DFT results

| crystal | system | functional | remark | result |
|---|---|---|---|---|
| Y2O3 glass | reaction Y-O + H2 → Y-H + H-O of one molecule with one Y-O bond, for cleavage of one 2.29 Å bond selected for a low transition-state energy, where the attacked Y has 6 O neighbors and the departing O has 3 Y neighbors, with angles of 104° and 151° to the bond at that O | r²SCAN+rVV10 | barely checked against measurements; a learned potential made the glass; probably about 0.2 eV too low, to judge by coupled cluster on molecules; the search is unsure in glasses with a metal; the attacked bond doesn't fully break | saddle-point energy (isolated molecule + pristine glass taken as zero) 0.26 eV |
| amorphous InGaZnO4 capped with amorphous Al2O3 | added Sn atom (bonded to 6 O at 1.98 to 2.21 Å; 2.7 Å into the amorphous InGaZnO4 from the interface) at Sn on Ga's site with added H (charge +2; 2.0 Å into the amorphous InGaZnO4 from the interface) in a stack | PBEsol ΔSCF on HSE06 geometries | atoms' shifts narrowly missed their lab check; one small model of the interface; includes a wider rearrangement of the stack | Sn 3d5/2 core-level binding energy referenced to the a-InGaZnO4 VBM (calibrated against one experimental line) 485.27 eV |